Computed values

amorphous In-Zn oxide (In:Zn = 1:3), Zn atom (neighbours O at 1.90, 1.93 and 1.96 Å; nearest metal Zn at 2.83 Å; 2.27 Å from the defect) at an O vacancy (charge +2; the missing O was bonded to 1 In and 3 Zn; nearest metals Zn at 2.1 Å, In at 2.2 Å, Zn at 2.3 Å, Zn at 2.4 Å and In at 3.4 Å)
functional: LAK ΔSCF on r²SCAN geometries
remark: not checked against measurements; a learned potential made the glass; includes a lasting rearrangement of the glass; without the cell's charged background, about 0.2 eV higher per unit of positive charge
ΔBE(Zn 2p) relative to the Zn mean in the defect-free film: 0.54 eV

S in place of one Mo atom 1.5 Å below the Si-terminated Mo3Si(110) surface, S relaxes off the site
functional: r²SCAN+rVV10 on rescaled rev-vdW-DF2 geometries
remark: the same calculation in rev-vdW-DF2 missed its lab check on pure metals
E_f(S_Mo) referenced to H₂S(g) − H₂(g) and solid Mo: 0.63 eV
energy of segregation from the corresponding site 4.1 Å deep to this site (negative if favorable): -1.32 eV

Te + Bi system (two neutral atoms in free space), lowest electronic state found
functional: scalar-relativistic r²SCAN
energy gap between the two lowest electronic configurations found at 1.1 Å: 0.91 eV

a-SiO₂ with a surface OH coverage of 4.1 per nm², reaction O-[C3H9Si]* + Hf(NO3)4 → O-Hf(NO3)3* + [C3H9Si]NO3 at a full inhibitor layer of (dimethylamino)trimethylsilane (bound by SiMe3(NMe2) + H* → SiC3H9* + C2H7N; 2.8 per nm²), less one molecule per cell,, 1.45 nm² cell
functional: r²SCAN+rVV10
remark: not checked against measurements; one patch of a glass that a learned potential made; the slab has a lower form
ETS relative to the separated reactants: 0.99 eV
surface reaction barrier starting from the adsorbed state: 2.02 eV
energy of the adsorbed products relative to the separated reactants: -0.50 eV
overall energy change of reaction from isolated reactants to isolated products: -0.17 eV